Computed values

Na2PbSnO4 (P-6m2) / PBE+D3(BJ) (remark: doubtful: it includes the strain energy of another functional's geometry) / energy of formation -1.4 eV per atom
Co6 In3 Li1 Sb3 (P6̄m2) / GGA-PBE (remark: doubtful: it includes the strain energy of another functional's geometry) / energy of formation 0.0 eV per atom
Fe1 Pd1 (R3̄m) / GGA-PBEsol / energy of formation 0.0 eV per atom
Ag1 Ga1 Hg2 O4 (P2/m) / GGA-PBE (remark: doubtful: it includes the strain energy of another functional's geometry) / energy of formation -0.6 eV per atom
Cl2 Cs1 I1 Pb1 (P4/mmm) / AM05 / energy of formation -1.5 eV per atom
Ge1 Te1 (F4̄3m) / DFT-LDA / energy of formation 0.3 eV per atom [measured: Ge1 Te1 (R3m): formation enthalpy -33.5 kJ/mol, or -0.174 eV/atom]
Ti2MoN3 (P-3m1) / TPSS (remark: doubtful: it includes the strain energy of another functional's geometry) / energy of formation -1.3 eV per atom
K1 O6 Sc1 Ti2 (Pmm2) / DFT-LDA / energy of formation -3.4 eV per atom